According to DFT (r2SCAN), a Zn atom (neighbours O at 1.98, 1.99 and 2.01 Å; H at 1.73 Å; nearest metal Ga at 3.13 Å; 1.73 Å from the defect) at interstitial H (charge -1; as H on metal; nearest metals Zn at 1.7 Å, Zn at 1.8 Å, Zn at 3.5 Å, Ga at 3.6 Å and In at 3.7 Å) in low-density a-InGaZnO4 (ρ = 5.24 g/cm³) (remark: such values missed their lab check; a learned potential made the glass; usually not the lowest form at this charge; includes a lasting rearrangement of the glass) has an electric quadrupole interaction constant C_Q(⁶⁷Zn) of -8.6 MHz and an electric field gradient asymmetry parameter of 0.24.